Simulation summary

PBEsol gives AlAuHf (P-6m2, #187) an orientation-averaged ρλ product of 13.40 10⁻¹⁶ Ω m², a basal-plane resistivity scaling figure of merit (ρ_0λ) of 16.10 10⁻¹⁶ Ω m², a c-axis resistivity–mean free path product of 10.04 10⁻¹⁶ Ω m², a Poisson's ratio (Voigt–Reuss–Hill average) of 0.287, a longitudinal sound velocity v_l (polycrystalline) of 4.387 km s⁻¹ and a polycrystalline transverse sound velocity of 2.398 km s⁻¹.